Computed values

As measured, Sn (phase not stated) has a work function of 4.42 eV (polycrystal, not well substantiated, contact potential difference). Within MVS, the body-centered tetragonal Sn (101) surface in I4/mmm (10.3 Å thick film) is found to have an E_vac − EF of 4.31 eV.
Mn3V9Si4 in Pm-3m was studied in DFT (PBEsol) (remark: doubtful), where its total magnetic moment per atom equals 0.03 Bohr magnetons per atom.
Within r2SCAN+D3(BJ)-ATM, Ga3PSb2 in R3 is found to have a calculated highest occupied to lowest unoccupied eigenvalue gap of 0.039 eV.
Within r2SCAN+SOC, a neutral W vacancy (next to 2 Mo, 4 Ta and 2 W) in Ta2W3Mo2 in C2/m (28-atom cell) is found to have a near-Fermi-level density of states (DOS, window half-width ≈ 0.4 eV) of 0.554 states/eV per atom.
Within HSE06 hybrid DFT, Rh3Pt in I4/mmm is found to have a near-Fermi-level density of states (DOS, window half-width ≈ 0.4 eV) of 1.070 states/eV per atom.
Within r2SCAN meta-GGA, a neutral vacant boron site (site 1 of 2) in Ba2YB2O6Cl in P2_1/m (48-atom supercell) is found to have a total spin moment per cell of 1 μ_B and a maximum atom-resolved spin moment of 0.334 μ_B.
Within PET-OMat-S (machine-learned potential), the SrNiCu2 (11-20) surface in R3m (4.1 Å thick film) is found to have a specific surface energy of 1.04 J/m2.
Within r2SCAN meta-GGA, a neutral vacant oxygen site (next to 2 Li and 2 Nb) in Li2TaNbO6 in Pmm2 (40-atom supercell) (remark: doubtful: the moment doesn't fit the electron count, so bands are partly filled on this k-mesh) is found to have a calculated max. energy gap near EF of 2.301 eV and a calculated highest occupied to lowest unoccupied eigenvalue gap of 0.000 eV.